SiO2 in P6222 (+1% biaxial strain in the (0001) plane) was studied in non-SCC DFTB (tight binding), where its frequency of the lowest Γ-point optical mode (negative values denote imaginary frequencies) equals -32.49 1/cm.

Within DFT-r2SCAN, FePt2Pd in P4/mmm (remark: not the ground state) is found to have a frequency of the lowest Γ-point optical mode (negative values denote imaginary frequencies) of 103.0 1/cm.